Simulation summary

| crystal | symmetry | system | method | remark | result |
|---|---|---|---|---|---|
| CaMgSbI | - | Ca-site Bi in a sheet, 1-in-8 replacement | sX-LDA | - | computed widest gap near the Fermi level 1.122 eV; computed gap between filled and empty levels 0.000 eV |
| monoclinic BaSr5O6 (barium strontium oxide) | C2/m | O-site H (site 1 of 2), 1-in-18 replacement | r²SCAN | - | computed widest gap near the Fermi level 3.370 eV; computed gap between filled and empty levels 0.000 eV |
| orthorhombic Y2Ni3 intermetallic | Cmce | (1 1 0)-oriented surface, 8.8 Å thick film | DFT-LDA | doubtful: it includes the strain energy of another functional's geometry | surface energy 1.81 J/m² |
| tetragonal Au8Ag intermetallic | I4/mmm | (1 1 0)-oriented surface, 18.3 Å thick film | r²SCAN | - | work function 5.06 eV |
| Ta3W3Si2Ge | P-62m | - | r²SCAN | - | formation energy -0.29 eV per atom |
| tetragonal V3CoNi2 intermetallic | P4/mmm | (1 0 1)-oriented surface, 9.8 Å thick film | HSE | - | density of states within about 0.2 eV of the Fermi level 0.721 states/eV per atom |
| Zr3Au3Cu2 | P-62m | Hf substituting for Zr, 1 in 9 | r²SCAN+SOC | - | density of states within about 0.4 eV of the Fermi level 0.804 states/eV per atom |
| NaCaClBr2 | Cmcm | - | r²SCAN | - | formation energy -2.29 eV per atom |
| Ca3Cu4Si2 | C2/m | - | GGA-PBEsol | - | bulk modulus 59 GPa |
| MgIn2As2 (magnesium indium arsenide) | - | (10-10)-oriented slab, slab thickness of about 10 Å, indexed in the ordered cell, In atoms nearest the surface replaced with Al | r²SCAN | - | computed band gap 0.00 eV |
| monoclinic PbMn2Br6 (lead manganese bromide) | C2/m | - | rVV10 | - | net magnetic moment 1.11 μB per atom |
| rhombohedral Pt2AgSn4 intermetallic | R-3m | Sn-site Sb (4-fold site), 1-in-16 replacement | r²SCAN+SOC | doubtful: it includes the strain energy of another functional's geometry | substitution energy 0.33 eV |
| orthorhombic VCoAs (vanadium cobalt arsenide) | Pnma | (0 0 1)-oriented surface, 13.7 Å thick film | DFT-LDA | - | net magnetic moment 0.05 μB per atom |
| tetragonal BaNbRhAs2 (barium niobium rhodium arsenide) | I-4m2 | - | r²SCAN+SOC | doubtful: it includes the strain energy of another functional's geometry | formation energy -0.94 eV per atom |
| trigonal In3PAs2 | P-3m1 | - | MACE-MPA-0 (machine-learned potential) | without LO-TO splitting | highest zone-center phonon frequency 186 cm⁻¹ |
| monoclinic PbSnSSe | P21/m | Se-site Br, 1-in-8 replacement | MACE-MPA-0 (machine-learned potential) | - | substitution energy -0.32 eV |
| tetragonal ordered InAs0.25Sb0.75 | I-42m | neutral As antisite on the Sb site (site 1 of 2), pure-element reservoirs, 32-atom supercell | TM | doubtful: it includes the strain energy of another functional's geometry | formation energy -0.09 eV |
| monoclinic Sr3Ag2In9 intermetallic | C2/m | neutral native In interstitial, pure-element reservoirs, 28-atom supercell | HSE | doubtful: it includes the strain energy of another functional's geometry | formation energy 1.75 eV |
| tetragonal TaRu2Pt intermetallic | P4/mmm | neutral Ta vacancy, 32-atom host supercell | HSE | - | density of states within about 0.4 eV of the Fermi level 0.654 states/eV per atom |
| orthorhombic Ti3Pt2PdZn2Al | Amm2 | - | GGA-PBEsol | - | elastic Debye temperature 386.1 K |
| monoclinic Ga2AlB2P5(0 1 0) surface | Cm | 3.5 Å thick film | r²SCAN | - | ionization potential 5.82 eV |
| monoclinic Mo3S5Te | Cm | nanosheet, 1-layer-thick film | r²SCAN+D3(BJ) | doubtful | electron affinity 3.81 eV |
| CaNi4Au8 | C2/m | neutral Ca-on-Ni antisite, 26-atom cell, from the pure elements | HSE | doubtful: it includes the strain energy of another functional's geometry | formation energy -0.14 eV |
| CuIn4AlO8 | F-43m | neutral O vacancy (next to 1 Cu and 3 In), 28-atom cell, from the pure elements | r²SCAN+D3(BJ)-ATM | - | formation energy 3.78 eV |
| orthorhombic InGa2AlP4 (indium gallium aluminum phosphide) | Pmm2 | neutral Al vacancy, 32-atom host supercell | r²SCAN | doubtful: the moment doesn't fit the electron count, so bands are partly filled on this k-mesh | computed widest gap near the Fermi level 1.250 eV; computed gap between filled and empty levels 0.000 eV |
| Ca2Pd2TeSeO12 | C2 | - | HSE | - | energy of mixing from CaPdSeO6 and CaPdTeO6 in the P312 structure 2.631 meV/atom |
| Ti2WP2 | P4/mbm | - | GGA-PBEsol | - | formation energy -0.98 eV per atom |
| Y2SnC | R-3m | neutral C vacancy, 28-atom cell, from the pure elements | GGA-PBEsol | - | formation energy 0.90 eV |
| Ru2CoCuAl2 | P4/mmm | (110) surface, 8.2 Å film | DFT-LDA | - | density of states within about 0.2 eV of the Fermi level 1.064 states/eV per atom |
| hexagonal SrCo2Zn3 intermetallic | P6/mmm | neutral Co vacancy, 36-atom host supercell | GGA-PBEsol | - | net spin moment of the cell 1.049 μB; largest spin moment on one atom 0.932 μB |
| RbGaSbH | P3m1 | (11-20) surface, 6.5 Å film | HSE | - | electron affinity 2.43 eV |
| rhombohedral MnRuFeAl intermetallic | R3m | neutral Fe antisite on the Mn site, 32-atom host supercell | r²SCAN | doubtful | density of states within about 0.4 eV of the Fermi level 0.665 states/eV per atom; spin polarisation near the Fermi level -7.37 %; net spin moment of the cell 1.979 μB; largest spin moment on one atom 2.930 μB |